Computed values

[vdW-DF3-opt2] LaPt4Zn (Cmmm), point defect Cu(Zn), 1 out of 6: D(E) averaged from about 0.4 eV below to about 0.4 eV above E_F = 0.456 states/eV per atom
[HSE06 hybrid DFT] Ta6WMo5 (Immm): D(E) averaged from about 0.4 eV below to about 0.4 eV above E_F = 0.657 states/eV per atom